compound  case  method  remark  result
AlN(10-10), with one F on each top Al and one H on each top N  recoil ejection of F from the surface, kick along the outward normal to the F atom, which has 1 F-Al bond to the surface and is outermost, 0.93 nm² cell at 0 K, one trajectory after a recoil of 7.99 eV  r2SCAN molecular dynamics  -  magnetization integrated over the atomic spheres of the F at 6.2 fs 0.00 μB; magnetization integrated over the atomic spheres of the F at 13.44 fs 0.00 μB; magnetization integrated over the atomic spheres of the F at 20.64 fs 0.00 μB; magnetization integrated over the atomic spheres of the F at 31.14 fs 0.36 μB; magnetization integrated over the atomic spheres of the F at 44.64 fs 0.52 μB; magnetization integrated over the atomic spheres of the F at 59.64 fs 0.57 μB
F-modified Al(100) (12.6 F nm⁻² added to the bare surface)  recoil ejection of F from the surface, single recoil event of 9.717 eV, outermost F knocked outward at 0° to the surface normal, 2 F-Al bonds to the substrate, 1.27 nm² supercell at 0 K  r2SCAN molecular dynamics  the fragment may still share charge with the slab where its flight was stopped  magnetization integrated over the atomic spheres of the F at 5.56 fs 0.00 μB; magnetization integrated over the atomic spheres of the F at 11.84 fs 0.00 μB; magnetization integrated over the atomic spheres of the F at 17.94 fs 0.00 μB; magnetization integrated over the atomic spheres of the F at 26.51 fs 0.00 μB; magnetization integrated over the atomic spheres of the F at 36.59 fs 0.24 μB; magnetization integrated over the atomic spheres of the F at 46.11 fs 0.31 μB